DFT results

Li₂PbMgP₂O₈ (P3̄) by PBE (remark: doubtful) -> hole mass (harmonic mean over directions) 4.375 m_e